DFT results

formula & symmetry & functional & result \\
\hline
monoclinic In$_3$Pt$_2$Ca$_2$ & C2/m & r2SCAN & electrons per atom (filled shells, Pt 5d) 9.2; band centre from the Fermi level (filled shells, Pt 5d) -3.32 eV; electrons per atom (filled shells, In 5s) 1.3; band centre from the Fermi level (filled shells, In 5s) -5.92 eV; electrons per atom (filled shells, In 5p) 2.4; band centre from the Fermi level (filled shells, In 5p) -3.04 eV \\
monoclinic AlGa$_2$LaS$_6$ & C2/c & r2SCAN & electrons per atom (filled shells, La 5d) 1.6; electrons per atom (filled shells, La 4f) 0.2; band centre from the valence band top (filled shells, La 4f) -1.55 eV; electrons per atom (filled shells, Ga 4s) 0.9; band centre from the valence band top (filled shells, Ga 4s) -7.53 eV; electrons per atom (filled shells, Ga 4p) 1.6 \\